{"compound": "TlKTe₅", "space_group": "Cm, #8", "system": "calcium on the potassium site, 1 in 4", "method": "HSE06 hybrid DFT", "theoretical occupied-unoccupied gap [eV]": 0.000}